Crystal & Symmetry & System & Method & Remark & Result \\
\hline
C$_{14}$H$_{8}$ClNO$_{2}$ & P2$_{1}$2$_{1}$2$_{1}$ & pressurized to 3 GPa & rVV10 & - & computed E$_{g}$^dir 1.597 eV \\
C$_{7}$Si$_{5}$Ti$_{2}$ & R3m & - & r2SCAN meta-GGA & - & cell volume per atom 11.1 A^3/atom \\
CsCl-type cobalt monosilicide & Pm$\bar{3}$m & alternating spin-up and spin-down (110) planes & MN15-L & - & density of electronic states g(E) within roughly 0.4 eV on either side of the Fermi level 0.694 states/eV per atom; maximum local spin moment 0.379 Bohr magnetons \\
C7H3F2As & P21/m & - & rVV10 & - & isotropic shear modulus μ (Hill approximation) 3.28 GPa; Young's modulus (Voigt–Reuss–Hill average) 8.85 GPa; Voigt-Reuss-Hill Poisson ratio ν$_{VRH}$ 0.350 \\
Nb$_{7}$Si & I4/mmm & - & DFT (PBEsol) & - & cell volume per atom 16.9 A^3/atom \\
MnS$_{2}$ (manganese disulfide) & P6$_{3}$mc & biaxially strained by -1.2% in the (0001) plane & optPBE-vdW & - & magnetization M 0.97 μB/atom \\
Bi$_{2}$Na$_{2}$O$_{2}$SSe & Cmm2 & Cmm2-ordered & DFT (PBEsol) & doubtful: it relaxed to a cell whose proportions differ from the given one's by over 8% & hole effective mass m$_{h}$* harmonically averaged over directions 1.147 m_0; energy relative to the P4mm ordering 1.448 meV/atom \\
Co$_{4}$GeMn$_{3}$ & P4/mmm & - & r2SCAN meta-GGA & - & magnetization M 1.68 μB/atom \\